Relaxed structures from a DFT study of NF3 adsorbed on hydroxylated β-Ga2O3(010), with 5.8 terminal OH and 5.8 bridging OH per nm²

They can include metastable forms and reference structures, such as a clean host or a free molecule. Learned potentials proposed many of the starting structures, and made any amorphous part.

A slab (F3Ga48H32NO88), relaxed in r2SCAN+rVV10 with the first 64 atoms held:
172
Lattice="11.595 0 0 -2.9132 11.8541 0 0 0 29" pbc="T T F"
H 0.086 2.013 5
H 5.877 2.017 5.003
H 3.481 5.823 5.08
H 9.279 5.826 5.08
H 0.776 6.104 5.14
H 6.575 6.106 5.142
H 3.143 9.469 5.338
H 8.938 9.467 5.337
O 2.661 6.245 5.365
O 8.458 6.245 5.366
O -0.102 5.953 5.536
O 5.697 5.956 5.538
O 2.764 10.25 5.752
O 8.56 10.249 5.751
O -0.211 1.915 5.909
O 5.583 1.913 5.912
H -0.789 7.461 6.334
H 5.008 7.463 6.335
H 4.661 0.448 6.402
H 10.461 0.448 6.402
H -1.98 11.414 6.382
H 3.818 11.414 6.382
H 4.384 3.201 6.571
H 10.173 3.206 6.567
Ga 0.117 4.928 7.009
Ga 5.914 4.929 7.009
Ga 2.827 6.977 6.999
Ga 8.624 6.977 7
O 1.466 0.061 7.066
O 7.263 0.061 7.067
O -1.32 7.886 7.054
O 4.476 7.888 7.054
O 1.3 11.826 7.138
O 7.098 11.827 7.137
O 1.547 3.789 7.156
O 7.344 3.789 7.156
O 4.306 3.982 7.152
O 10.102 3.982 7.155
O 1.374 8.075 7.207
O 7.172 8.075 7.207
Ga 1.709 9.922 7.244
Ga 7.506 9.922 7.244
Ga 1.116 1.959 7.26
Ga 6.912 1.959 7.261
Ga 2.921 4.041 8.534
Ga 8.717 4.042 8.535
Ga 4.236 1.048 8.644
Ga 10.034 1.049 8.644
O 2.686 2.036 8.598
O 8.483 2.036 8.598
O 0.06 5.902 8.586
O 5.857 5.903 8.587
O 2.857 5.961 8.554
O 8.654 5.961 8.554
Ga -0.029 7.827 8.558
Ga 5.768 7.827 8.558
O 0.17 9.835 8.603
O 5.967 9.835 8.604
Ga -1.381 10.825 8.586
Ga 4.416 10.825 8.587
O 2.834 9.941 8.747
O 8.632 9.941 8.747
O 0.025 1.931 8.768
O 5.823 1.93 8.769
O 4.151 3.978 10.047
O -1.29 7.876 10.043
O 4.505 7.886 10.039
O 1.543 3.848 10.131
O 7.339 3.849 10.134
O 9.947 3.983 10.052
Ga -0.035 4.843 10.076
Ga 5.763 4.838 10.069
Ga 2.901 7.005 10.07
Ga 8.694 7.003 10.071
O 1.331 8.011 10.142
O 7.127 8.016 10.138
O 4.276 0.046 10.188
O 10.073 0.049 10.187
Ga 1.329 1.87 10.213
Ga 7.128 1.871 10.221
Ga 1.55 9.989 10.216
Ga 7.344 9.993 10.21
O -1.401 11.815 10.154
O 4.394 11.815 10.157
Ga 2.985 4.048 11.561
Ga 8.783 4.045 11.572
O 0.05 5.892 11.588
O 5.842 5.905 11.568
O 2.821 5.966 11.589
O 8.61 5.963 11.59
Ga -0.124 7.809 11.57
Ga 5.67 7.823 11.565
O 0.095 9.792 11.649
O 5.886 9.809 11.646
Ga 4.36 1.06 11.732
Ga 10.148 1.065 11.73
O 0.169 1.928 11.738
O 5.972 1.923 11.745
O 2.78 2.055 11.655
O 8.574 2.062 11.655
O 8.502 9.942 11.742
Ga -1.474 10.801 11.701
Ga 4.315 10.817 11.714
O 2.704 9.943 11.753
O 4.293 4.002 13.002
O 10.08 4.002 13.019
O -1.411 7.85 13.022
O 4.378 7.859 13.016
Ga 0.081 4.867 13.109
Ga 5.878 4.894 13.087
Ga 2.801 6.959 13.134
Ga 8.592 6.974 13.125
O 7.033 7.956 13.149
Ga 1.431 1.888 13.222
O 1.655 3.913 13.15
O 7.431 3.912 13.177
O 1.244 7.942 13.178
Ga 1.441 9.959 13.242
Ga 7.233 9.968 13.224
O -1.416 11.817 13.244
O 4.266 0.035 13.258
O 10.071 0.045 13.261
Ga 7.213 1.901 13.262
O 4.364 11.832 13.264
Ga 3.202 4.003 14.515
Ga 9.005 4.01 14.544
Ga -0.297 7.834 14.536
Ga 5.495 7.857 14.525
O 0.048 2.017 14.612
O 2.768 2.167 14.645
O 8.592 2.167 14.621
O 0.089 5.925 14.63
O 5.895 5.963 14.602
O 0.039 9.691 14.597
O 5.843 9.703 14.589
O 5.826 1.958 14.658
O 2.857 5.895 14.673
O 8.629 5.92 14.661
O 8.538 9.877 14.729
Ga 4.207 1.032 14.82
Ga 10.034 1.064 14.818
O 2.742 9.911 14.755
Ga -1.409 10.797 14.792
Ga 4.399 10.814 14.812
H 5.746 2.753 15.219
H -0.39 5.437 15.348
H 5.443 5.469 15.327
H 9.166 6.421 15.34
H 3.389 6.405 15.355
H 8.001 10.287 15.444
H 0.495 2.102 15.466
H 2.205 10.323 15.474
O 4.553 4.04 15.847
O 10.172 4.118 15.998
O -1.352 7.522 16.033
O 4.436 7.528 16.017
O 4.393 0.002 16.29
O 10.283 0.041 16.29
H -1.743 8.31 16.419
H 4.036 8.307 16.413
O -1.342 11.638 16.387
O 4.604 11.552 16.44
H 6.729 0.178 16.72
H 0.609 11.714 16.696
H 6.496 11.744 16.694
H -2.241 11.783 16.718
H 4.255 4.04 16.759
F 1.601 4.196 16.756
H 9.768 4.463 16.799
N 1.226 2.938 17.262
F 2.4 2.513 17.833
F 0.485 3.288 18.351

A slab (F3Ga48H32NO88), relaxed in r2SCAN+rVV10 with the first 64 atoms held:
172
Lattice="11.595 0 0 -2.9132 11.8541 0 0 0 29" pbc="T T F"
H 0.086 2.013 5
H 5.877 2.017 5.003
H 3.481 5.823 5.08
H 9.279 5.826 5.08
H 0.776 6.104 5.14
H 6.575 6.106 5.142
H 3.143 9.469 5.338
H 8.938 9.467 5.337
O 2.661 6.245 5.365
O 8.458 6.245 5.366
O -0.102 5.953 5.536
O 5.697 5.956 5.538
O 2.764 10.25 5.752
O 8.56 10.249 5.751
O -0.211 1.915 5.909
O 5.583 1.913 5.912
H -0.789 7.461 6.334
H 5.008 7.463 6.335
H 4.661 0.448 6.402
H 10.461 0.448 6.402
H -1.98 11.414 6.382
H 3.818 11.414 6.382
H 4.384 3.201 6.571
H 10.173 3.206 6.567
Ga 0.117 4.928 7.009
Ga 5.914 4.929 7.009
Ga 2.827 6.977 6.999
Ga 8.624 6.977 7
O 1.466 0.061 7.066
O 7.263 0.061 7.067
O -1.32 7.886 7.054
O 4.476 7.888 7.054
O 1.3 11.826 7.138
O 7.098 11.827 7.137
O 1.547 3.789 7.156
O 7.344 3.789 7.156
O 4.306 3.982 7.152
O 10.102 3.982 7.155
O 1.374 8.075 7.207
O 7.172 8.075 7.207
Ga 1.709 9.922 7.244
Ga 7.506 9.922 7.244
Ga 1.116 1.959 7.26
Ga 6.912 1.959 7.261
Ga 2.921 4.041 8.534
Ga 8.717 4.042 8.535
Ga 4.236 1.048 8.644
Ga 10.034 1.049 8.644
O 2.686 2.036 8.598
O 8.483 2.036 8.598
O 0.06 5.902 8.586
O 5.857 5.903 8.587
O 2.857 5.961 8.554
O 8.654 5.961 8.554
Ga -0.029 7.827 8.558
Ga 5.768 7.827 8.558
O 0.17 9.835 8.603
O 5.967 9.835 8.604
Ga -1.381 10.825 8.586
Ga 4.416 10.825 8.587
O 2.834 9.941 8.747
O 8.632 9.941 8.747
O 0.025 1.931 8.768
O 5.823 1.93 8.769
O 4.15 3.979 10.047
O 9.947 3.978 10.048
O -1.294 7.881 10.039
O 4.504 7.88 10.04
O 1.541 3.847 10.133
O 7.339 3.848 10.133
Ga -0.036 4.837 10.067
Ga 5.762 4.838 10.069
Ga 2.897 7.002 10.073
Ga 8.695 7.002 10.073
O 1.33 8.014 10.139
O 7.127 8.014 10.14
O 4.275 0.048 10.188
O 10.073 0.048 10.188
Ga 1.33 1.868 10.22
Ga 7.128 1.868 10.219
Ga 1.549 9.993 10.212
Ga 7.347 9.992 10.213
O -1.402 11.813 10.157
O 4.397 11.813 10.158
Ga 2.983 4.042 11.561
Ga 8.782 4.043 11.564
O 0.047 5.902 11.566
O 5.846 5.902 11.57
O 2.813 5.959 11.592
O 8.612 5.961 11.593
Ga -0.127 7.819 11.563
Ga 5.67 7.818 11.565
O 0.09 9.8 11.647
O 5.887 9.799 11.649
Ga 4.354 1.065 11.732
Ga 10.151 1.063 11.732
O 0.172 1.922 11.743
O 5.971 1.923 11.74
O 2.776 2.06 11.659
O 8.574 2.059 11.66
O 2.707 9.941 11.745
O 8.503 9.94 11.747
Ga -1.479 10.812 11.713
Ga 4.32 10.813 11.714
O 4.289 4.01 13.002
O 10.088 4.007 13.003
O -1.416 7.848 13.018
O 4.383 7.842 13.021
Ga 0.08 4.894 13.085
Ga 5.879 4.89 13.088
Ga 2.798 6.957 13.138
Ga 8.597 6.957 13.139
O 1.635 3.91 13.171
O 7.437 3.912 13.17
O 1.244 7.946 13.158
O 7.042 7.944 13.166
Ga 1.441 9.957 13.228
Ga 7.239 9.957 13.233
O 4.262 0.03 13.252
O 10.059 0.03 13.252
Ga 1.406 1.895 13.26
Ga 7.211 1.897 13.255
O -1.438 11.826 13.264
O 4.361 11.828 13.265
Ga 3.205 3.993 14.515
Ga 9.008 3.998 14.524
Ga -0.299 7.85 14.528
Ga 5.5 7.847 14.53
O 0.021 1.959 14.647
O 5.805 1.978 14.617
O 2.777 2.163 14.632
O 8.578 2.166 14.639
O 5.906 5.947 14.612
O 0.113 5.957 14.604
O 0.041 9.695 14.585
O 5.836 9.695 14.587
O 2.857 5.889 14.678
O 8.661 5.891 14.679
O 2.738 9.883 14.736
O 8.534 9.894 14.745
Ga 4.206 1.025 14.816
Ga 10.004 1.022 14.817
Ga -1.407 10.799 14.809
Ga 4.388 10.798 14.809
H 5.752 2.749 15.209
H -0.057 2.752 15.214
H -0.338 5.46 15.329
H 5.455 5.463 15.343
H 3.392 6.396 15.358
H 9.194 6.402 15.36
H 2.204 10.293 15.456
H 7.999 10.307 15.464
O 10.369 4.042 15.846
O 4.513 4.034 15.882
O -1.353 7.518 16.022
O 4.447 7.514 16.024
O 4.444 0.008 16.29
O 7.299 11.848 16.287
H -1.743 8.297 16.427
H 4.06 8.295 16.431
O -1.232 11.532 16.442
O 4.516 11.544 16.441
H 6.572 0.042 16.717
H 0.867 0.112 16.725
F 7.443 4.088 16.73
H 0.657 11.701 16.689
H 6.425 11.697 16.688
H 4.191 4.047 16.787
H 10.075 4.034 16.76
N 7.113 2.85 17.336
F 8.331 2.462 17.827
F 6.471 3.282 18.47

A slab (F3Ga48H32NO88), relaxed in r2SCAN+rVV10 with the first 64 atoms held:
172
Lattice="11.595 0 0 -2.9132 11.8541 0 0 0 29" pbc="T T F"
H 0.086 2.013 5
H 5.877 2.017 5.003
H 3.481 5.823 5.08
H 9.279 5.826 5.08
H 0.776 6.104 5.14
H 6.575 6.106 5.142
H 3.143 9.469 5.338
H 8.938 9.467 5.337
O 2.661 6.245 5.365
O 8.458 6.245 5.366
O -0.102 5.953 5.536
O 5.697 5.956 5.538
O 2.764 10.25 5.752
O 8.56 10.249 5.751
O -0.211 1.915 5.909
O 5.583 1.913 5.912
H -0.789 7.461 6.334
H 5.008 7.463 6.335
H 4.661 0.448 6.402
H 10.461 0.448 6.402
H -1.98 11.414 6.382
H 3.818 11.414 6.382
H 4.384 3.201 6.571
H 10.173 3.206 6.567
Ga 0.117 4.928 7.009
Ga 5.914 4.929 7.009
Ga 2.827 6.977 6.999
Ga 8.624 6.977 7
O 1.466 0.061 7.066
O 7.263 0.061 7.067
O -1.32 7.886 7.054
O 4.476 7.888 7.054
O 1.3 11.826 7.138
O 7.098 11.827 7.137
O 1.547 3.789 7.156
O 7.344 3.789 7.156
O 4.306 3.982 7.152
O 10.102 3.982 7.155
O 1.374 8.075 7.207
O 7.172 8.075 7.207
Ga 1.709 9.922 7.244
Ga 7.506 9.922 7.244
Ga 1.116 1.959 7.26
Ga 6.912 1.959 7.261
Ga 2.921 4.041 8.534
Ga 8.717 4.042 8.535
Ga 4.236 1.048 8.644
Ga 10.034 1.049 8.644
O 2.686 2.036 8.598
O 8.483 2.036 8.598
O 0.06 5.902 8.586
O 5.857 5.903 8.587
O 2.857 5.961 8.554
O 8.654 5.961 8.554
Ga -0.029 7.827 8.558
Ga 5.768 7.827 8.558
O 0.17 9.835 8.603
O 5.967 9.835 8.604
Ga -1.381 10.825 8.586
Ga 4.416 10.825 8.587
O 2.834 9.941 8.747
O 8.632 9.941 8.747
O 0.025 1.931 8.768
O 5.823 1.93 8.769
O 4.151 3.978 10.047
O 9.947 3.979 10.048
O -1.294 7.88 10.039
O 4.504 7.88 10.039
O 1.542 3.846 10.132
O 7.339 3.848 10.133
Ga -0.035 4.837 10.067
Ga 5.762 4.838 10.069
Ga 2.897 7.002 10.073
Ga 8.694 7.002 10.074
O 1.33 8.014 10.139
O 7.128 8.015 10.14
O 4.276 0.048 10.188
O 10.072 0.049 10.188
Ga 1.33 1.868 10.22
Ga 7.127 1.869 10.221
Ga 1.55 9.992 10.213
Ga 7.347 9.993 10.212
O -1.401 11.813 10.157
O 4.396 11.814 10.158
Ga 2.985 4.04 11.561
Ga 8.781 4.043 11.562
O 0.049 5.902 11.566
O 5.847 5.903 11.57
O 2.815 5.957 11.589
O 8.611 5.961 11.595
Ga -0.128 7.819 11.564
Ga 5.67 7.819 11.564
O 0.091 9.799 11.648
O 5.887 9.8 11.649
Ga 4.355 1.063 11.732
Ga 10.15 1.065 11.732
O 0.173 1.921 11.743
O 5.97 1.924 11.743
O 2.778 2.058 11.659
O 8.573 2.062 11.659
O 2.707 9.941 11.748
O 8.504 9.942 11.746
Ga -1.478 10.813 11.714
Ga 4.319 10.814 11.715
O 4.295 4.009 13.001
O 10.089 4.007 13.001
O -1.413 7.843 13.02
O 4.383 7.841 13.017
Ga 0.084 4.888 13.082
Ga 5.881 4.898 13.091
Ga 2.799 6.952 13.135
Ga 8.596 6.959 13.141
O 1.638 3.906 13.165
O 7.435 3.913 13.173
O 1.247 7.943 13.162
O 7.041 7.944 13.164
Ga 1.444 9.957 13.233
Ga 7.237 9.96 13.23
O 4.265 0.031 13.253
O 10.058 0.033 13.252
Ga 1.41 1.894 13.259
Ga 7.206 1.898 13.26
O -1.434 11.827 13.266
O 4.359 11.83 13.265
Ga 3.211 3.993 14.514
Ga 9.009 3.996 14.516
Ga -0.292 7.844 14.527
Ga 5.498 7.85 14.529
O 0.019 1.965 14.643
O 5.817 1.968 14.644
O 2.781 2.166 14.636
O 8.579 2.167 14.635
O 0.111 5.945 14.604
O 5.908 5.955 14.619
O 0.042 9.692 14.583
O 5.831 9.696 14.584
O 2.854 5.882 14.672
O 8.656 5.89 14.682
O 2.736 9.893 14.749
O 8.534 9.893 14.731
Ga 4.207 1.024 14.819
Ga 10.004 1.023 14.82
Ga -1.407 10.793 14.809
Ga 4.388 10.804 14.811
H -0.036 2.742 15.23
H 5.755 2.748 15.226
H -0.344 5.461 15.333
H 5.446 5.463 15.341
H 3.391 6.397 15.35
H 9.196 6.396 15.36
H 2.201 10.319 15.462
H 8.006 10.314 15.451
O 4.536 4.046 15.868
O 10.331 4.042 15.87
O -1.338 7.506 16.021
O 4.404 7.516 16.001
O 1.516 11.845 16.283
O 7.311 11.837 16.28
H 3.958 8.293 16.352
O -1.244 11.52 16.445
O 4.551 11.545 16.441
H -1.708 8.281 16.453
H 0.842 0.068 16.738
H 6.641 0.108 16.723
H 0.641 11.688 16.681
H 6.436 11.691 16.683
H 4.235 4.024 16.779
H 10.027 4.04 16.782
N 7.01 8.347 17.228
F 8.187 8.96 17.659
F 6.067 9.114 17.857
F 7.007 7.195 17.986

A slab (F3Ga48H32NO88), relaxed in r2SCAN+rVV10 with the first 64 atoms held:
172
Lattice="11.595 0 0 -2.9132 11.8541 0 0 0 29" pbc="T T F"
H 0.086 2.013 5
H 5.877 2.017 5.003
H 3.481 5.823 5.08
H 9.279 5.826 5.08
H 0.776 6.104 5.14
H 6.575 6.106 5.142
H 3.143 9.469 5.338
H 8.938 9.467 5.337
O 2.661 6.245 5.365
O 8.458 6.245 5.366
O -0.102 5.953 5.536
O 5.697 5.956 5.538
O 2.764 10.25 5.752
O 8.56 10.249 5.751
O -0.211 1.915 5.909
O 5.583 1.913 5.912
H -0.789 7.461 6.334
H 5.008 7.463 6.335
H 4.661 0.448 6.402
H 10.461 0.448 6.402
H -1.98 11.414 6.382
H 3.818 11.414 6.382
H 4.384 3.201 6.571
H 10.173 3.206 6.567
Ga 0.117 4.928 7.009
Ga 5.914 4.929 7.009
Ga 2.827 6.977 6.999
Ga 8.624 6.977 7
O 1.466 0.061 7.066
O 7.263 0.061 7.067
O -1.32 7.886 7.054
O 4.476 7.888 7.054
O 1.3 11.826 7.138
O 7.098 11.827 7.137
O 1.547 3.789 7.156
O 7.344 3.789 7.156
O 4.306 3.982 7.152
O 10.102 3.982 7.155
O 1.374 8.075 7.207
O 7.172 8.075 7.207
Ga 1.709 9.922 7.244
Ga 7.506 9.922 7.244
Ga 1.116 1.959 7.26
Ga 6.912 1.959 7.261
Ga 2.921 4.041 8.534
Ga 8.717 4.042 8.535
Ga 4.236 1.048 8.644
Ga 10.034 1.049 8.644
O 2.686 2.036 8.598
O 8.483 2.036 8.598
O 0.06 5.902 8.586
O 5.857 5.903 8.587
O 2.857 5.961 8.554
O 8.654 5.961 8.554
Ga -0.029 7.827 8.558
Ga 5.768 7.827 8.558
O 0.17 9.835 8.603
O 5.967 9.835 8.604
Ga -1.381 10.825 8.586
Ga 4.416 10.825 8.587
O 2.834 9.941 8.747
O 8.632 9.941 8.747
O 0.025 1.931 8.768
O 5.823 1.93 8.769
O 4.15 3.978 10.048
O 9.947 3.978 10.048
O -1.294 7.879 10.039
O 4.504 7.881 10.04
O 1.542 3.847 10.133
O 7.339 3.847 10.133
Ga -0.035 4.837 10.067
Ga 5.762 4.838 10.068
Ga 2.897 7.002 10.074
Ga 8.694 7.002 10.073
O 1.33 8.013 10.139
O 7.128 8.015 10.139
O 4.276 0.047 10.188
O 10.073 0.049 10.189
Ga 1.329 1.868 10.22
Ga 7.128 1.868 10.22
Ga 1.549 9.991 10.213
Ga 7.347 9.993 10.213
O -1.401 11.814 10.157
O 4.395 11.813 10.158
Ga 2.985 4.042 11.563
Ga 8.78 4.042 11.561
O 0.047 5.899 11.568
O 5.846 5.903 11.567
O 2.813 5.959 11.593
O 8.612 5.96 11.592
Ga -0.127 7.817 11.564
Ga 5.671 7.82 11.565
O 0.091 9.797 11.647
O 5.888 9.801 11.648
Ga 4.355 1.063 11.732
Ga 10.152 1.066 11.733
O 0.174 1.924 11.744
O 5.97 1.923 11.743
O 2.778 2.059 11.658
O 8.573 2.06 11.658
O 2.708 9.937 11.746
O 8.504 9.943 11.746
Ga -1.477 10.812 11.713
Ga 4.319 10.812 11.714
O 4.29 4.012 13.003
O 10.085 4.003 13.003
O -1.415 7.848 13.018
O 4.382 7.843 13.02
Ga 0.08 4.882 13.082
Ga 5.879 4.895 13.087
Ga 2.8 6.952 13.14
Ga 8.596 6.961 13.135
O 4.266 0.028 13.25
O 1.641 3.909 13.172
O 7.433 3.911 13.171
O 1.245 7.94 13.165
O 7.041 7.947 13.159
Ga 1.444 9.955 13.232
Ga 7.24 9.961 13.232
O 10.064 0.035 13.256
Ga 1.417 1.895 13.257
Ga 7.206 1.894 13.259
O -1.435 11.826 13.263
O 4.361 11.825 13.264
Ga 3.212 3.993 14.524
Ga 9 3.994 14.515
Ga -0.296 7.848 14.526
Ga 5.499 7.85 14.528
O 0.023 1.971 14.639
O 5.821 1.961 14.644
O 2.79 2.161 14.63
O 8.577 2.162 14.631
O 0.095 5.944 14.601
O 5.909 5.957 14.607
O 0.041 9.695 14.582
O 5.838 9.695 14.585
O 2.857 5.89 14.686
O 8.654 5.894 14.673
O 2.739 9.889 14.743
O 8.536 9.889 14.74
Ga 4.213 1.017 14.817
Ga 10.008 1.029 14.821
Ga -1.407 10.798 14.808
Ga 4.391 10.799 14.81
H 5.744 2.752 15.213
H 0.006 2.725 15.252
H -0.369 5.476 15.332
H 5.459 5.462 15.334
H 3.401 6.401 15.359
H 9.185 6.394 15.358
H 2.205 10.308 15.461
H 8.004 10.304 15.46
O 4.566 4.041 15.851
O 10.286 4.049 15.898
O -1.331 7.516 16.032
O 4.442 7.517 16.021
O 10.235 0 16.287
O 1.518 11.841 16.283
H -1.708 8.298 16.444
H 4.043 8.297 16.418
O -1.246 11.528 16.442
O 4.559 11.53 16.444
H 0.839 0.078 16.731
H 6.651 0.096 16.729
F 1.613 3.891 16.698
H 0.643 11.686 16.68
H 6.446 11.697 16.683
H 4.268 4.011 16.764
H 9.942 4.015 16.794
N 1.149 5.082 17.31
F 2.328 5.607 17.783
F 0.58 4.581 18.451

A slab (F3Ga48H32NO88), relaxed in r2SCAN+rVV10 with the first 64 atoms held:
172
Lattice="11.595 0 0 -2.9132 11.8541 0 0 0 29" pbc="T T F"
H 0.086 2.013 5
H 5.877 2.017 5.003
H 3.481 5.823 5.08
H 9.279 5.826 5.08
H 0.776 6.104 5.14
H 6.575 6.106 5.142
H 3.143 9.469 5.338
H 8.938 9.467 5.337
O 2.661 6.245 5.365
O 8.458 6.245 5.366
O -0.102 5.953 5.536
O 5.697 5.956 5.538
O 2.764 10.25 5.752
O 8.56 10.249 5.751
O -0.211 1.915 5.909
O 5.583 1.913 5.912
H -0.789 7.461 6.334
H 5.008 7.463 6.335
H 4.661 0.448 6.402
H 10.461 0.448 6.402
H -1.98 11.414 6.382
H 3.818 11.414 6.382
H 4.384 3.201 6.571
H 10.173 3.206 6.567
Ga 0.117 4.928 7.009
Ga 5.914 4.929 7.009
Ga 2.827 6.977 6.999
Ga 8.624 6.977 7
O 1.466 0.061 7.066
O 7.263 0.061 7.067
O -1.32 7.886 7.054
O 4.476 7.888 7.054
O 1.3 11.826 7.138
O 7.098 11.827 7.137
O 1.547 3.789 7.156
O 7.344 3.789 7.156
O 4.306 3.982 7.152
O 10.102 3.982 7.155
O 1.374 8.075 7.207
O 7.172 8.075 7.207
Ga 1.709 9.922 7.244
Ga 7.506 9.922 7.244
Ga 1.116 1.959 7.26
Ga 6.912 1.959 7.261
Ga 2.921 4.041 8.534
Ga 8.717 4.042 8.535
Ga 4.236 1.048 8.644
Ga 10.034 1.049 8.644
O 2.686 2.036 8.598
O 8.483 2.036 8.598
O 0.06 5.902 8.586
O 5.857 5.903 8.587
O 2.857 5.961 8.554
O 8.654 5.961 8.554
Ga -0.029 7.827 8.558
Ga 5.768 7.827 8.558
O 0.17 9.835 8.603
O 5.967 9.835 8.604
Ga -1.381 10.825 8.586
Ga 4.416 10.825 8.587
O 2.834 9.941 8.747
O 8.632 9.941 8.747
O 0.025 1.931 8.768
O 5.823 1.93 8.769
O 4.152 3.967 10.045
O 4.51 7.88 10.044
O 7.341 3.847 10.137
O 1.541 3.852 10.128
O 9.944 3.983 10.052
Ga -0.038 4.846 10.073
Ga 5.76 4.832 10.063
Ga 2.894 7.01 10.071
Ga 8.707 6.993 10.089
O -1.284 7.878 10.065
O 1.328 8.014 10.137
O 7.133 8.009 10.143
O -1.408 11.826 10.142
O 4.27 0.043 10.181
O 10.076 0.039 10.184
Ga 1.326 1.88 10.213
Ga 7.131 1.87 10.219
Ga 1.543 9.981 10.207
Ga 7.348 9.983 10.209
O 4.403 11.815 10.156
Ga 2.98 4.047 11.557
Ga 8.783 4.048 11.571
O 0.054 5.899 11.575
O 5.854 5.889 11.565
O 2.835 5.961 11.587
O 8.633 5.972 11.625
Ga -0.134 7.818 11.63
Ga 5.685 7.8 11.566
O 0.084 9.817 11.639
Ga 4.348 1.068 11.712
Ga 10.145 1.057 11.725
O 0.157 1.929 11.732
O 5.971 1.908 11.745
O 8.569 2.048 11.659
O 2.768 2.056 11.651
O 5.888 9.795 11.656
O 2.699 9.956 11.738
Ga -1.484 10.815 11.676
Ga 4.314 10.807 11.702
O 8.506 9.933 11.751
O 4.294 3.972 12.994
O 10.09 3.975 13.008
O 4.417 7.838 13.027
O 1.629 3.907 13.148
Ga 0.067 4.9 13.095
Ga 5.879 4.872 13.076
Ga 2.815 6.975 13.125
O -1.322 7.838 13.14
O 1.275 7.968 13.12
O 4.264 0.041 13.243
O 10.05 0.019 13.249
Ga 1.389 1.923 13.239
O 7.431 3.887 13.162
Ga 8.677 6.982 13.183
O 7.076 7.939 13.18
Ga 7.213 9.936 13.219
Ga 1.415 9.964 13.214
O -1.471 11.848 13.225
Ga 7.205 1.883 13.258
O 4.339 11.803 13.274
Ga 3.202 4.001 14.504
Ga 8.994 4.002 14.517
Ga 5.531 7.811 14.544
O 2.747 2.17 14.634
O 8.559 2.157 14.637
O 0.108 5.88 14.642
O 2.877 5.874 14.632
O 5.922 5.912 14.599
O 5.846 9.679 14.619
O 0.018 9.757 14.564
O 0.027 1.938 14.675
O 5.815 1.942 14.671
O 8.665 5.874 14.697
O 2.708 9.915 14.727
Ga -1.476 10.72 14.664
Ga 9.984 1.03 14.796
Ga 4.194 1.057 14.768
Ga -0.07 7.83 14.762
O 8.482 9.888 14.771
Ga 4.364 10.721 14.767
H -0.087 2.743 15.221
H 5.776 2.702 15.28
H 5.433 5.449 15.318
H 2.414 9.154 15.309
H -0.344 5.382 15.358
H 3.293 6.403 15.371
H 9.237 6.413 15.361
H 7.961 10.373 15.463
O 4.506 4.002 15.876
O 10.313 3.964 15.883
F 1.454 7.998 15.859
O -1.45 7.483 16.004
O 4.454 7.489 15.997
H 1.372 11.087 16.222
O 10.264 0.001 16.268
O 3.945 0.133 16.341
H -1.946 8.241 16.323
F 4.512 11.663 16.281
O -1.369 11.524 16.381
H -0.346 11.839 16.494
H 0.864 0.331 16.58
H 4.337 8.158 16.686
H 6.505 11.646 16.689
H 10.004 4.019 16.791
H 4.194 4.155 16.771
N 3.129 10.505 18.012
F 4.292 9.378 18.051
O 3.266 11.21 18.863
